Calculated properties

Crystal; Symmetry; Case; Method; Remark; Result
Ga₉Ge₂BiAs₆ (010); Imm2, no. 44; -; DFT-r2SCAN; on the GaAs side of (010), O next to Ga, H to As; "E_a(H₂O* dissociation, r2SCAN) 0.95 eV; dissociative chemisorption energy of H₂O with fragments on neighbouring sites at the r²SCAN level -0.41 eV"
Ir6ZnAl5; Cmmm; (201) surface; DFT-r2SCAN; on (201), nearest to Al and Ir; "E_a(H₂O* dissociation, r2SCAN) 0.48 eV; dissociative chemisorption energy of H₂O with fragments on neighbouring sites at the r²SCAN level -1.47 eV; r2SCAN transition-state energy for H₂O dissociation -0.05 eV"
Ti3Au2C2; P63mc; (0001) surface; DFT-r2SCAN; on the second side of (0001), next to Au; "E_a(H₂O* dissociation, r2SCAN) 1.71 eV; r²SCAN barrier height E_b for dissociative chemisorption of gaseous H₂O 1.46 eV; r2SCAN transition-state energy for H₂O dissociation 1.46 eV"
BaCa₂Ru₂O₇ (100); Cmc2₁, no. 36; -; DFT-r2SCAN; on (100), O next to Ca, H to Ca and O; "E_a(H₂O* dissociation, r2SCAN) 0.07 eV; r2SCAN transition-state energy for H₂O dissociation -1.06 eV"
ScIr₂Si₂ (001); I4/mmm, no. 139; -; DFT-r2SCAN; on (001), O next to Sc, H to Sc and Si; "E_a(H₂O* dissociation, r2SCAN) 0.30 eV; dissociative chemisorption energy of H₂O with fragments on neighbouring sites at the r²SCAN level -2.02 eV; r2SCAN transition-state energy for H₂O dissociation -0.75 eV"
Ti2AgC; Pmmn; (001) surface; DFT-r2SCAN; on (001), O next to Ti, H to Ag and Ti; "E_a(H₂O* dissociation, r2SCAN) 0.41 eV; r2SCAN transition-state energy for H₂O dissociation -0.02 eV"
LiMgMnIn₁₂Ga₂As₁₆ (111); Fmm2, no. 42; -; DFT-r2SCAN; on the MgIn2GaAs4 side of (111), O next to Mg, H to As; "E_a(H₂O* dissociation, r2SCAN) 1.08 eV; r2SCAN transition-state energy for H₂O dissociation -0.06 eV; dissociative chemisorption energy of H₂O with fragments on neighbouring sites at the r²SCAN level -0.11 eV"
ScTi₄N₅ (010); Immm, no. 71; -; DFT-r2SCAN; on (010), O next to Sc, H to N and Sc; "E_a(H₂O* dissociation, r2SCAN) 0.18 eV; r2SCAN transition-state energy for H₂O dissociation -0.45 eV"
Hf₂AlN MAX phase (101̄0); -; -; DFT-r2SCAN; on (10−10), next to Hf; "E_a(H₂O* dissociation, r2SCAN) 0.26 eV; r2SCAN transition-state energy for H₂O dissociation -0.6 eV"
Ni₂Cu₄₉Ge₆ (001); C2/m, no. 12; -; DFT-r2SCAN; on the second side of (001), next to Cu; "E_a(H₂O* dissociation, r2SCAN) 1.04 eV; r²SCAN barrier height E_b for dissociative chemisorption of gaseous H₂O 0.56 eV; dissociative chemisorption energy of H₂O with fragments on neighbouring sites at the r²SCAN level -0.28 eV; r2SCAN transition-state energy for H₂O dissociation 0.56 eV"
Tl₁₃Sb₅O₂ (001); P1̄, no. 2; -; DFT-r2SCAN; on the second side of (001), nearest to O and Tl; "E_a(H₂O* dissociation, r2SCAN) 0.32 eV; r2SCAN transition-state energy for H₂O dissociation -0.26 eV"
Pd6AuHg; C2/m; (112) surface; DFT-r2SCAN; on (112), nearest to Pd; "E_a(H₂O* dissociation, r2SCAN) 1.14 eV; r²SCAN barrier height E_b for dissociative chemisorption of gaseous H₂O 0.71 eV; dissociative chemisorption energy of H₂O with fragments on neighbouring sites at the r²SCAN level 0.35 eV; r2SCAN transition-state energy for H₂O dissociation 0.71 eV"
SnTe₃ (001); P4/mmm, no. 123; -; DFT-r2SCAN; on the SnTe side of (001), O next to Sn, H to Te; "E_a(H₂O* dissociation, r2SCAN) 1.27 eV; r²SCAN barrier height E_b for dissociative chemisorption of gaseous H₂O 0.98 eV; dissociative chemisorption energy of H₂O with fragments on neighbouring sites at the r²SCAN level 0.83 eV; r2SCAN transition-state energy for H₂O dissociation 0.98 eV"
Nb₂CP MAX phase (101̄0); -; -; DFT-r2SCAN; on (10−10), O next to Nb, H to Nb and P; "E_a(H₂O* dissociation, r2SCAN) 0.61 eV; r2SCAN transition-state energy for H₂O dissociation -0.27 eV"
Nb₂BC (010); Cmcm, no. 63; -; DFT-r2SCAN; on the Nb side of (010), O nearest to Nb, H to B; "E_a(H₂O* dissociation, r2SCAN) 0.16 eV; r2SCAN transition-state energy for H₂O dissociation -0.84 eV"